Simulation summary

C8H6Se2 (P2_1/c), P = 3 GPa by MGGAC -> hole mass (harmonic mean over directions) 1.764 m_e
thiourea (CH4N2S) phase VI, P = 1.5 GPa by rVV10 -> hole mass (harmonic mean over directions) 1.838 m_e
Li2AlGaSe4 (I-4) by LDA -> hole mass (harmonic mean over directions) 0.487 m_e
BiSc5Se6Te3 (P3m1) by optB88-vdW -> hole mass (harmonic mean over directions) 0.343 m_e
tetragonal BiOI (P4/nmm) by rVV10 (remark: doubtful) -> hole mass (harmonic mean over directions) 0.636 m_e
Li2Ba2SbBi (P-6m2), strained +3% in shear between [0001] and [11-20] by LDA -> hole mass (harmonic mean over directions) 0.171 m_e
Mg3Cd2S2Te3 (Cm) by MGGAC -> hole mass (harmonic mean over directions) 0.607 m_e
Al8C2S7O (Cm), +1.5% biaxial strain in the (010) plane, other dimensions held by PBEsol -> hole mass (harmonic mean over directions) 1.054 m_e, energy relative to the unstrained cell 2.822 meV/atom, mean in-plane stress, positive in tension 1.656 GPa
Ba2CdSe2F2 (P-4m2) by TASK -> hole mass (harmonic mean over directions) 1.100 m_e, median energy of the optical transitions 7.477 eV
Tl4C2Te5Se (C2) by GLLB-SC -> hole mass (harmonic mean over directions) 0.671 m_e
C10H6O6 (C2/c) by SOGGA11 (remark: doubtful) -> hole mass (harmonic mean over directions) 5.021 m_e
CaZn5O6 (P3m1) by BLYP -> hole mass (harmonic mean over directions) 0.885 m_e
C3H12AlN (R3m), P = 1 GPa by HSE06+D3 (remark: doubtful: two programs disagree under rVV10) -> hole mass (harmonic mean over directions) 3.299 m_e
RbCuAg2Se2 (C2/m) by r2SCAN -> hole mass (harmonic mean over directions) 0.596 m_e
perovskite MgGeO3 by mBJ -> hole mass (harmonic mean over directions) 1.701 m_e
monoclinic YNbO4, strained +2.25% in shear between [100] and [010] by PBEsol -> hole mass (harmonic mean over directions) 1.778 m_e, energy relative to the unstrained cell 1.186 meV/atom, shear stress 1.397 GPa
In7AlN8 (Amm2) by r2SCAN (remark: doubtful: the gap is so narrow that the bands may be inverted) -> hole mass (harmonic mean over directions) 0.111 m_e
BaCaSbH (P63mc) by optB88-vdW (remark: doubtful) -> hole mass (harmonic mean over directions) 1.171 m_e
BaSeCl (Immm) by HLE16 -> hole mass (harmonic mean over directions) 2.631 m_e
C32H22Br2O2 (P-1) by TASK (remark: doubtful) -> hole mass (harmonic mean over directions) 1.601 m_e
CO2 (P42/mnm), at 1.5 GPa by SCAN+rVV10 (remark: doubtful) -> hole mass (harmonic mean over directions) 2.340 m_e
alpha-SnSe (Pnma), +0.75% uniaxial strain along [001] by vdW-DF-C09 -> hole mass (harmonic mean over directions) 0.319 m_e [experimental value: unstrained SnSe (orthorhombic, distorted NaCl, Pnma): hole mass = 0.15 m_e]
Fr2HfCl6 (P-3m1) by r2SCAN (remark: doubtful) -> hole mass (harmonic mean over directions) 3.266 m_e
PbTaNbV2O11 (R3m), biaxially strained by +2% in the (0001) plane by PBEsol -> hole mass (harmonic mean over directions) 1.921 m_e, energy relative to the unstrained cell 6.771 meV/atom, mean in-plane stress, positive in tension 3.785 GPa